DFT results

1. SrNb2O6 in C2/m, N substituting for O (site 1 of 3), 1 in 18: GGA-PBEsol net spin magnetic moment per cell 1 μ_B, maximum local spin moment 0.464 μ_B
2. Cd3SSe2 in No. 186, neutral Cd self-interstitial (Cd_i), periodic cell with 48 atoms: mTASK net spin magnetic moment per cell 0.012 μ_B, maximum local spin moment 0.001 μ_B
3. MnInCu2Se4 in No. 121, Ga atom occupying an In lattice site (Ga_In), 1/4 substitution: HSE06 net spin magnetic moment per cell 16 μ_B, maximum local spin moment 4.274 μ_B
4. Bi2SrO4 in No. 166, Ge atom occupying a Bi lattice site (Ge_Bi), 1/8 substitution: vdW-DF (remark: doubtful: the moment doesn't fit the electron count, so bands are partly filled on this k-mesh) net spin magnetic moment per cell 0.556 μ_B, maximum local spin moment 0.118 μ_B
5. TlGaF6 in R-3, Si substituting for Ga, 1 in 4: GGA-PBEsol (remark: doubtful) net spin magnetic moment per cell 0.362 μ_B, maximum local spin moment 0.026 μ_B
6. LaTiNbO6 in C2, N substituting for O (site 2 of 6), 1 in 24: GGA-PBEsol net spin magnetic moment per cell 1 μ_B, maximum local spin moment 0.509 μ_B
7. NiCoY2O6 in No. 148, neutral missing Co atom (v_Co), periodic cell with 40 atoms: r²SCAN net spin magnetic moment per cell 7.001 μ_B, maximum local spin moment 1.512 μ_B
8. VHfSi2O7 in No. 5, Se atom occupying an O lattice site (Se_O) (site 1 of 4), 1/21 substitution: r2SCAN+D3(BJ)-ATM net spin magnetic moment per cell 9 μ_B, maximum local spin moment 2.395 μ_B
9. Y2BaO4 in No. 227, neutral Y self-interstitial (Y_i), periodic cell with 28 atoms: r²SCAN (remark: doubtful) net spin magnetic moment per cell 0.967 μ_B
10. AgNCO in P21/m, H substituting for O, 1 in 8: optB88-vdW net spin magnetic moment per cell 1 μ_B, maximum local spin moment 0.404 μ_B
11. Cs3Li2Br5 in Imm2, neutral Br vacancy (3-fold site), 30-atom cell: vdW-DF2 net spin magnetic moment per cell 1.011 μ_B, maximum local spin moment 0.022 μ_B
12. Au2Ni in No. 139, Pt atom occupying an Au lattice site (Pt_Au), 1/18 substitution: N12 (remark: doubtful) net spin magnetic moment per cell 0.011 μ_B
13. AgBGeO4 in No. 82, neutral missing B atom (v_B), periodic cell with 28 atoms: GGA-PBEsol net spin magnetic moment per cell 1.074 μ_B, maximum local spin moment 0.131 μ_B
14. 2H-WTe2 in P63/mmc, Sc substituting for W, 1 in 8: GGA-PBEsol (remark: doubtful: the moment doesn't fit the electron count, so bands are partly filled on this k-mesh) net spin magnetic moment per cell 0.571 μ_B, maximum local spin moment 0.138 μ_B
15. HP-clinoenstatite MgSiO3, Fe atom occupying a Si lattice site (Fe_Si), x_Fe = 12.5%: r²SCAN net spin magnetic moment per cell 4 μ_B, maximum local spin moment 3.042 μ_B
16. ZrGeO4 in No. 88, Mn atom occupying a Ge lattice site (Mn_Ge), x_Mn = 12.5%: r2SCAN+rVV10 net spin magnetic moment per cell 3 μ_B, maximum local spin moment 2.489 μ_B